First-principles data

Calculations on a vacuum-separated ZrO2 (110) slab containing 6 cation planes and constructed from the tetragonal structure (space group P42/nmc) (indexed with a = 3.6 Å, b = 3.6 Å, c = 5.2 Å, clean slab biaxially strained by +3%, symmetry fixed) with one-shot HSE06 on r2SCAN+rVV10 orbitals and geometries (remark: not checked against measurements; keeps its phase only while its symmetry is held) yield an E_surf (mean of both faces, relative to the equally strained crystal) of 2.0 J/m² and an energy above the unstrained bulk P21/c phase of 753.2 meV per cation.
With HSE06 on r2SCAN+rVV10 geometries, we obtain for a free-standing (100) slab of antipolar orthorhombic (Pbca) Hf0.5Zr0.5O2 with 6 cation layers (indices based on a 10.0 × 5.2 × 5.1 Å unit cell, alternating Hf/Zr layers, 2 substitution(s) of 2 F for one O per 27 Å² on each side) (remark: not checked against measurements) an E_surf (mean of both faces, relative to the crystal and free HF and H2O at 0 K) of -1.0 J/m², a formation energy relative to bulk monoclinic P21/c and gas-phase HF and H2O at 0 K of -221.2 meV per cation, an E(parent bulk) − E(monoclinic P21/c bulk) of 55.4 meV per cation, a ΔE_rxn per O exchanged for 2 F (clean-slab reference, HF consumed, H2O formed, negative if favored) of -2.356 eV, an absolute vacuum-level difference between the two surfaces of 0.00 eV and a ΔIP vs. bare film (bulk VBM reference, mean of both surfaces) of 0.16 eV.
With r2SCAN+rVV10, we obtain for a free-standing (011) film of 8 cation layers cut from antipolar orthorhombic (Pbca) HfO2 (indexed on a 10.0 × 5.2 × 5.0 Å cell, bare) (remark: not checked against measurements) an E_surf (mean of both faces) of 2.2 J/m², a ΔE_tot w.r.t. the bulk P21/c phase of 640.8 meV per cation, an E(parent bulk) − E(monoclinic P21/c bulk) of 24.0 meV per cation and an absolute vacuum-level difference between the two surfaces of 0.00 eV.